Simulation summary

Formula; Space group; Functional; Volume [Å³/atom]
PrAu4Bi; F-43m; r2SCAN meta-GGA; 21.8